Calculated properties

TaW2MoSe8 (Pmm2), neutral W-on-Se antisite (site 1 of 4), 24-atom cell, from the pure elements
functional: optB88-vdW
remark: doubtful: it includes the strain energy of another functional's geometry
E_form: 4.1 eV

MgCuSn (F-43m, #216), neutral interstitial B, 24-atom cell, chemical potentials of the pure elements
functional: PBE
remark: doubtful
E_form: 2.9 eV

Hf2ZrSe5Te, neutral Te-on-Se antisite (site 3 of 5) in a sheet, 27-atom cell, from the pure elements
functional: PBEsol
E_form: 0.8 eV

wurtzite GaN (P63mc), neutral N interstitial, 36-atom cell, N-rich
functional: PET-OMat-S (machine-learned potential)
E_form: 4.3 eV

PbVO3 (P4mm), neutral O vacancy (1-fold site), 30-atom cell, from the pure elements
functional: PBEsol
E_form: 4.5 eV

Cd2SSe (P3m1, #156), neutral Cd vacancy (next to 3 S and 1 Se), 36-atom cell, chemical potentials of the pure elements
functional: r²SCAN
remark: doubtful: it includes the strain energy of another functional's geometry
E_form: 4.1 eV

rock-salt LiCl (Fm-3m), neutral Li interstitial, 54-atom cell, Li-rich
functional: PBE
E_form: 3.2 eV

Si4GeC3 (P-43m, #215), neutral C self-interstitial, 32-atom cell, chemical potentials of the pure elements
functional: PBE
E_form: 1.9 eV

Si4Ge3Sn (P3m1, #156), neutral Si vacancy (next to 4 Si), 32-atom cell, chemical potentials of the pure elements
functional: r²SCAN
E_form: 3.4 eV

ZnSnN2 (P-6m2), neutral N vacancy (next to 2 Sn and 3 Zn), 32-atom cell, from the pure elements
functional: MACE-MPA-0 (machine-learned potential)
E_form: 1.1 eV

SrCdZnAs2 (P3m1), neutral Zn-on-As antisite (next to 3 Cd and 1 Zn), 45-atom cell, from the pure elements
functional: SevenNet-l3i5 (machine-learned potential)
E_form: 1.6 eV

InGaO3 (R-3), neutral Ga interstitial, 40-atom cell, from the pure elements
functional: MACE-MPA-0 (machine-learned potential)
E_form: 3.6 eV

Pt10Tl2AsP (Pmmm, #47), neutral Pt self-interstitial, 28-atom cell, chemical potentials of the pure elements
functional: LDA
remark: doubtful: it includes the strain energy of another functional's geometry
E_form: 2.0 eV

Mg6CdFeO8 (P4/mmm, #123), neutral O vacancy (next to 1 Cd, 1 Fe and 4 Mg), 32-atom cell, chemical potentials of the pure elements
functional: PBE
E_form: 4.5 eV

In3Ga2As3Sb2 (Cm, #8), neutral In vacancy (next to 1 As and 3 Sb), 30-atom cell, chemical potentials of the pure elements
functional: r2SCAN+D4
remark: doubtful: it includes the strain energy of another functional's geometry
E_form: 2.1 eV

InGaAl2O6 (R3, #146), neutral antisite In on the Ga sublattice, 40-atom cell, chemical potentials of the pure elements
functional: PET-OMat-S (machine-learned potential)
E_form: 1.0 eV

AlGa3N4 (P3m1, #156), neutral Ga vacancy (site 2 of 3), 32-atom cell, chemical potentials of the pure elements
functional: PBEsol
E_form: 7.4 eV

NbW2 (I4/mmm, #139), neutral Nb vacancy, -1.6% biaxial (001) strain, 27-atom supercell, Nb-rich conditions
functional: PBE
E_form: 4.6 eV

TiN, neutral N self-interstitial, 54-atom simulation cell, Ti-rich chemical potentials
functional: LDA
E_form: 8.6 eV

Tl2Ga2SeTe3 (Fmm2, #42), neutral Te vacancy (site 2 of 2), 32-atom cell, chemical potentials of the pure elements
functional: PBEsol
E_form: 1.9 eV

NaBiF6 (Fm-3m), neutral Na vacancy, 32-atom cell, from the pure elements
functional: r²SCAN
E_form: 8.4 eV

HfZr3O8 (Amm2, #38), neutral O vacancy (site 6 of 6), 24-atom cell, chemical potentials of the pure elements
functional: PBE
remark: doubtful: it includes the strain energy of another functional's geometry
E_form: 6.1 eV

trigonal Se (P3221), neutral Se vacancy, 27-atom cell, from the pure elements
functional: LDA
remark: doubtful: it includes the strain energy of another functional's geometry
E_form: 1.7 eV

Nb2CN (R-3m, #166), neutral C self-interstitial, 28-atom cell, chemical potentials of the pure elements
functional: PET-OMAD-S (machine-learned potential)
E_form: 4.7 eV